Calculated properties

Crystal  System  Theory  Remark  Energy relative to the wurtzite phase [meV per formula unit]
GaN in the NaCl (B1) structure containing 25% zinc and 8.33% tungsten on the metal sites  cell and ions relaxed to zero stress, single Ga$_{32}$Zn$_{12}$W$_{4}$N$_{48}$ SQS cell  GGA-PBEsol  the same calculation in r2SCAN+rVV10 missed its lab check  590.4
sphalerite-type AlN with Mg and Hf occupying 25% and 25% of the cation sublattice, respectively  cell and ions relaxed to zero stress, single Al$_{24}$Mg$_{12}$Hf$_{12}$N$_{48}$ SQS cell  r2SCAN+rVV10  not checked against measurements  -24.8
(Sr, Sn) co-doped layered hexagonal GaN with 12.5% Sr and 12.5% Sn on the cation sites, layers held flat  cell and ions relaxed to zero stress, single Ga$_{36}$Sr$_{6}$Sn$_{6}$N$_{48}$ SQS cell  r²SCAN  not checked against measurements  388.5
sphalerite-type GaN with Zn and Ge occupying 12.5% and 12.5% of the cation sublattice, respectively  cell and ions relaxed to zero stress, single Ga$_{36}$Zn$_{6}$Ge$_{6}$N$_{48}$ SQS cell  HSE06 on r2SCAN+rVV10 geometries  not checked against measurements  -15.9
AlN in the NaCl (B1) structure containing 25% magnesium and 25% zirconium on the metal sites  cell and ions relaxed to zero stress, single Al$_{24}$Mg$_{12}$Zr$_{12}$N$_{48}$ SQS cell  HSE06 on r2SCAN+rVV10 geometries  the same calculation in r2SCAN+rVV10 missed its lab check  -79.6
AlN in the NaCl (B1) structure containing 8.33% indium and 8.33% lutetium on the metal sites  cell and ions relaxed to zero stress, single Al$_{40}$In$_{4}$Lu$_{4}$N$_{48}$ SQS cell  LDA  the same calculation in r2SCAN+rVV10 missed its lab check  287.8
(Ca, Si) co-doped layered hexagonal Al$_{0.75}$Sc$_{0.25}$N with 2.08% Ca and 2.08% Si on the cation sites, layers held flat  cell and ions relaxed to zero stress, single Al$_{34}$Sc$_{12}$SiCaN$_{48}$ SQS cell  LDA  not checked against measurements  76.9
(Be, Ge) co-doped layered hexagonal AlN with 25% Be and 25% Ge on the cation sites, layers held flat  cell and ions relaxed to zero stress, single Al$_{24}$Be$_{12}$Ge$_{12}$N$_{48}$ SQS cell  GGA-PBEsol  not checked against measurements  342.0
rock salt AlN with Mg on 12.5% of the cation sites and Hf on 12.5% of the cation sites  stress-free, one quasi-random Al36Mg6Hf6N48 cell  r²SCAN  the same calculation in r2SCAN+rVV10 missed its lab check  184.5
(Zn, Mo) co-doped layered hexagonal GaN with 37.5% Zn and 12.5% Mo on the cation sites, layers held flat  cell and ions relaxed to zero stress, single Ga$_{24}$Zn$_{18}$Mo$_{6}$N$_{48}$ SQS cell  r²SCAN  not checked against measurements; a structure wasn't relaxed in its final electronic state; a structure has almost no gap, so the k-mesh may be too coarse; an electronic state is unsure  223.9
ZnO, layered hexagonal, buckling suppressed by constraint, Ca dopant on 41.7% of cation sites  cell and ions relaxed to zero stress, single Zn$_{28}$Ca$_{20}$O$_{48}$ SQS cell  GGA-PBEsol  not checked against measurements  32.5
layered hexagonal (held flat) BeO with Zn on 41.7% of the cation sites  stress-free, one quasi-random Be28Zn20O48 cell  r²SCAN  not checked against measurements  244.7
Ge-substituted Zn$_{0.67}$Mg$_{0.33}$O in the rocksalt structure (cation-site occupancy: 4.17% Ge, 4.17% compensating vacancies)  cell and ions relaxed to zero stress, single Zn$_{28}$Mg$_{16}$Ge$_{2}$O$_{48}$ SQS cell  LDA  the same calculation in r2SCAN+rVV10 missed its lab check  -20.0
AlN in the NaCl (B1) structure containing 8.33% strontium and 8.33% silicon on the metal sites  cell and ions relaxed to zero stress, single Al$_{40}$Sr$_{4}$Si$_{4}$N$_{48}$ SQS cell  LDA  the same calculation in r2SCAN+rVV10 missed its lab check  347.6
ZnO, layered hexagonal, buckling suppressed by constraint, Mn dopant on 8.33% of cation sites  cell and ions relaxed to zero stress, single Zn$_{44}$Mn$_{4}$O$_{48}$ SQS cell  LDA  not checked against measurements; a structure has almost no gap, so the k-mesh may be too coarse  115.3
Sc-substituted ZnO in the rocksalt structure (cation-site occupancy: 8.33% Sc, 4.17% compensating vacancies)  cell and ions relaxed to zero stress, single Zn$_{42}$Sc$_{4}$O$_{48}$ SQS cell  r²SCAN  the same calculation in r2SCAN+rVV10 missed its lab check  108.5
sphalerite-type AlN with B and Lu occupying 16.7% and 16.7% of the cation sublattice, respectively  cell and ions relaxed to zero stress, single Al$_{32}$B$_{8}$Lu$_{8}$N$_{48}$ SQS cell  LDA  not checked against measurements  60.3
(Ga, Y) co-doped layered hexagonal AlN with 16.7% Ga and 16.7% Y on the cation sites, layers held flat  cell and ions relaxed to zero stress, single Al$_{32}$Ga$_{8}$Y$_{8}$N$_{48}$ SQS cell  GGA-PBEsol  not checked against measurements  220.0
ZB Zn$_{0.67}$Mg$_{0.33}$O containing lanthanum dopants on 12.5% of cation sites and compensating cation vacancies at a site fraction of 6.25%  cell and ions relaxed to zero stress, single Zn$_{23}$Mg$_{16}$La$_{6}$O$_{48}$ SQS cell  LDA  not checked against measurements  20.5
sphalerite-structure ZnS:Cd (50 at.% of cations)  cell and ions relaxed to zero stress, single Zn$_{24}$Cd$_{24}$S$_{48}$ SQS cell  HSE06 on r2SCAN+rVV10 geometries  not checked against measurements  -1.5
sphalerite-structure ZnS:Cd (25 at.% of cations)  cell and ions relaxed to zero stress, single Zn$_{36}$Cd$_{12}$S$_{48}$ SQS cell  r2SCAN+rVV10  not checked against measurements  -2.0
AlN in the NaCl (B1) structure containing 8.33% indium and 8.33% gadolinium on the metal sites  cell and ions relaxed to zero stress, single Al$_{40}$In$_{4}$Gd$_{4}$N$_{48}$ SQS cell  r2SCAN+rVV10  this method missed its lab check  440.8
ZB ZnO containing aluminum dopants on 4.17% of cation sites and compensating cation vacancies at a site fraction of 2.08%  cell and ions relaxed to zero stress, single Zn$_{45}$Al$_{2}$O$_{48}$ SQS cell  LDA  not checked against measurements  14.0
zinc blende AlN with Be on 25% of the cation sites and Sn on 25% of the cation sites  stress-free, one quasi-random Al24Be12Sn12N48 cell  LDA  not checked against measurements  25.3
h-BN-like ZnO with 2.08% Hf and 2.08% compensating vacancies on the cation sublattice, constrained to be planar  cell and ions relaxed to zero stress, single Zn$_{46}$HfO$_{48}$ SQS cell  r2SCAN+rVV10  not checked against measurements  76.2
Sc-substituted Zn$_{0.67}$Mg$_{0.33}$O in the rocksalt structure (cation-site occupancy: 12.5% Sc, 6.25% compensating vacancies)  cell and ions relaxed to zero stress, single Zn$_{23}$Mg$_{16}$Sc$_{6}$O$_{48}$ SQS cell  HSE06 on r2SCAN+rVV10 geometries  the same calculation in r2SCAN+rVV10 missed its lab check  -55.0
GaN, layered hexagonal, buckling suppressed by constraint, Fe dopant on 8.33% of cation sites  cell and ions relaxed to zero stress, single Ga$_{44}$Fe$_{4}$N$_{48}$ SQS cell  r2SCAN+rVV10  not checked against measurements  449.5
Zn$_{0.67}$Mg$_{0.33}$O with 4.17% of anion sites occupied by S, in the layered hexagonal form held flat  cell and ions relaxed to zero stress, single Zn$_{32}$Mg$_{16}$O$_{46}$S$_{2}$ SQS cell  HSE06 on r2SCAN+rVV10 geometries  not checked against measurements  91.0
(Mg, V) co-doped layered hexagonal AlN with 8.33% Mg and 4.17% V on the cation sites, layers held flat  cell and ions relaxed to zero stress, single Al$_{42}$Mg$_{4}$V$_{2}$N$_{48}$ SQS cell  LDA  not checked against measurements  128.1
ZB Zn$_{0.67}$Mg$_{0.33}$O containing yttrium dopants on 12.5% of cation sites and compensating cation vacancies at a site fraction of 6.25%  cell and ions relaxed to zero stress, single Zn$_{23}$Mg$_{16}$Y$_{6}$O$_{48}$ SQS cell  GGA-PBEsol  not checked against measurements  31.0
rock salt Zn0.67Mg0.33O with Ga on 4.17% of the cation sites and compensating vacancies on 2.08% of the cation sites  stress-free, one quasi-random Zn29Mg16Ga2O48 cell  LDA  the same calculation in r2SCAN+rVV10 missed its lab check  19.2
AlN in the NaCl (B1) structure containing 12.5% beryllium and 12.5% zirconium on the metal sites  cell and ions relaxed to zero stress, single Al$_{36}$Be$_{6}$Zr$_{6}$N$_{48}$ SQS cell  LDA  the same calculation in r2SCAN+rVV10 missed its lab check  152.6